First-principles data

RuCd2 in P4/mmm; r²SCAN; c-axis resistivity–mean free path product: 12.72 10⁻¹⁶ Ω m²
PtTaSr in No. 129; r²SCAN (remark: doubtful: two programs disagree under PBEsol); c-axis resistivity–mean free path product: 65.54 10⁻¹⁶ Ω m²
RhPdBaGe$_2$ in No. 119, on the lattice of BaCoRhGe2; GGA-PBEsol; c-axis resistivity–mean free path product: 13.58 10⁻¹⁶ Ω m²
ZrTi$_2$Mg in No. 99; r²SCAN; c-axis resistivity–mean free path product: 25.11 10⁻¹⁶ Ω m²
Ca2Zn3La in P4/mmm; GGA-PBEsol; c-axis resistivity–mean free path product: 23.03 10⁻¹⁶ Ω m²
GaPd$_2$Mg in No. 123; r²SCAN; c-axis resistivity–mean free path product: 9.252 10⁻¹⁶ Ω m²
AgYAs in No. 194, on the lattice of YPdAs; r²SCAN; c-axis resistivity–mean free path product: 10.66 10⁻¹⁶ Ω m²
CuNiLaSi$_2$ in No. 119; GGA-PBEsol; c-axis resistivity–mean free path product: 9.579 10⁻¹⁶ Ω m²
IrLi in No. 187; GGA-PBEsol; c-axis resistivity–mean free path product: 878.9 10⁻¹⁶ Ω m²
Nb$_2$Ta$_2$CN in No. 164, on the lattice of Ta2Mo2CN; r²SCAN; c-axis resistivity–mean free path product: 10.33 10⁻¹⁶ Ω m²
Hf3Ni2Ga in P4/mmm; r²SCAN; c-axis resistivity–mean free path product: 16.45 10⁻¹⁶ Ω m²
Cu2In3 in P-3m1, on the lattice of Pd2In3; r²SCAN; c-axis resistivity–mean free path product: 9.905 10⁻¹⁶ Ω m²
La$_3$Ge in No. 139; r²SCAN; c-axis resistivity–mean free path product: 12.97 10⁻¹⁶ Ω m²
AgLaCuGa2 in I-4m2, on the lattice of MgLaCuGa2; GGA-PBEsol; c-axis resistivity–mean free path product: 10.50 10⁻¹⁶ Ω m²
NbTaSc$_2$Ge$_2$ in No. 115; GGA-PBEsol; c-axis resistivity–mean free path product: 11.17 10⁻¹⁶ Ω m²
HfNbO4 in I-4m2, at 16 GPa; r²SCAN (remark: doubtful); c-axis resistivity–mean free path product: 19.96 10⁻¹⁶ Ω m²
In$_3$S in No. 166, on the lattice of In3Se; r²SCAN; c-axis resistivity–mean free path product: 15.88 10⁻¹⁶ Ω m²
RhRu$_2$ in No. 194; r²SCAN; c-axis resistivity–mean free path product: 5.253 10⁻¹⁶ Ω m²
CaIn₂GaAl in I4̄m2; GGA-PBEsol; c-axis resistivity–mean free path product: 55.17 10⁻¹⁶ Ω m²
GaTaZr in No. 129; r²SCAN; c-axis resistivity–mean free path product: 20.84 10⁻¹⁶ Ω m²
SnZn$_2$SrGe in No. 107; GGA-PBEsol; c-axis resistivity–mean free path product: 32.25 10⁻¹⁶ Ω m²
Al$_3$CuPd$_2$ in No. 123; GGA-PBEsol; c-axis resistivity–mean free path product: 14.31 10⁻¹⁶ Ω m²
CaCuGeSi2 in I4mm; GGA-PBEsol; c-axis resistivity–mean free path product: 55.85 10⁻¹⁶ Ω m²
MoV in No. 123, 3 + 3 superlattice; r²SCAN; c-axis resistivity–mean free path product: 10.85 10⁻¹⁶ Ω m²